Calculated properties

Q: What does r2SCAN+rVV10 give for C6H2Cl3I (P2_1/c)?
A: The VB1–VB2 splitting is 0.00 eV.

Q: What does r²SCAN give for Zr3NiIrPdAl3 (P-6)?
A: The zz component of the Zr electric-field-gradient tensor in its principal axis system is 4.54 ×10²¹ V/m², the asymmetry parameter η of the Zr EFG tensor is 0.21, the absolute value of the nuclear quadrupole coupling constant of zirconium is 19.3 MHz, the highest Zr NQR frequency is 5.74 MHz, the zz component of the Ni electric-field-gradient tensor in its principal axis system is 3.58 ×10²¹ V/m² and the asymmetry parameter η of the Ni EFG tensor is 0.00.

Task: estimate the r²SCAN result for Ca2Zn3Ga4Si (P-4m2).
Answer: mean imaginary part of the interband dielectric function from 800 to 2500 nm 23

Task: estimate the r²SCAN result for La4IrPtAu2 (P2/m).
Answer: C44 33.9 GPa, C55 33.5 GPa, C66 27.4 GPa, C15 -11.3 GPa, C25 11.2 GPa and C35 -0.2 GPa

Q: What does r²SCAN give for BaRh3In2 (P6/mmm)?
A: The intraband plasma frequency is 4.75 eV, the RMS Fermi velocity is 5.79 ×10⁵ m/s, the electrical resistivity times electron MFP is 14.6 ×10⁻¹⁶ Ω m², the minimum unscreened plasma frequency is 3.14 eV, the ω_p,max is 6.93 eV and the resistivity × MFP along the best axis is 7.80 ×10⁻¹⁶ Ω m².

Task: estimate the r2SCAN shifted to the HSE06 gap + spin-orbit coupling result for Na2TlBiBr6 (R3).
Answer: n(0) 2.08, electronic dielectric constant 4.34, refractive index n (λ = 589 nm) 2.25, birefringence Δn at long wavelengths 0.008, refractive-index anisotropy at 589 nm 0.010 and E_onset (direct absorption, α = 1/μm) 2.59 eV

Task: estimate the r²SCAN result for Ca2Mg3 (P4/mmm).
Answer: bulk modulus K 28 GPa

Task: estimate the r²SCAN result for BaAu10Sb (Pmmm).
Answer: imaginary part of the interband dielectric function at 3 eV 11 and imaginary part of the interband dielectric function at 5 eV 5.5